Task: estimate the PBE+D3(BJ) result for AlGaP2 (P-4m2).
Answer: E_mix (ref. AlP and GaP, both F-43m) 2.845 meV atom⁻¹

Q: What does revPBE give for cubic Al3GaP4 (No. 215)?
A: The E_mix (ref. AlP and GaP, both F-43m) is 1.504 meV atom⁻¹.